According to r²SCAN+rVV10, a parallel bilayer of WSi2N4 with its upper layer shifted 1/6 of the cell's long diagonal from AbBcBbA AbBcBbA stacking (at +2% biaxial strain, sites lettered from the bottom, anions in capitals, AbBcBbA BcCaCcB is at 1/3) (remark: not checked against measurements) has a ΔE relative to AbBcBbA BcCaCcB stacking of 43.74 meV per unit cell, an interlayer distance between facing atomic planes of 3.275 Å and an electrostatic potential difference (vacuum above minus vacuum below) of 31.6 mV.